Calculated properties

DFT-r2SCAN run on NiZn5O6 [C2/m, no. 12], strained +4.5% in shear between [100] and [010] finished: net magnetic moment μ = 0.2 μB per atom
DFT-PBEsol run on Ce3Ni2O6 [I4/mmm] (remark: doubtful) finished: net magnetic moment μ = 0.2 μB per atom
DFT-r2SCAN run on GdNiAs [P63/mmc], on the lattice of LaNiAs finished: net magnetic moment μ = 2.4 μB per atom
DFT-HSE06 run on RuLu2LiO6 [P21/c, no. 14], ε = -2.4% along [010], all other strain components zero finished: net magnetic moment μ = 0.3 μB per atom
HISS run on MnCd2S3 [P63mc, no. 186] (remark: not the ground state) finished: net magnetic moment μ = 0.8 μB per atom
DFT-PBEsol run on PbMn3 [Fm-3m, no. 225] (remark: not the ground state) finished: net magnetic moment μ = 1.8 μB per atom
PBEsol+SOC run on AuCo2Fe2Ti [Imm2, no. 44], (001)-plane biaxial strain: +2% (remark: doubtful) finished: net magnetic moment μ = 1.1 μB per atom
DFT-PBEsol run on ZnCoEr [Imma, no. 74] finished: net magnetic moment μ = 1.0 μB per atom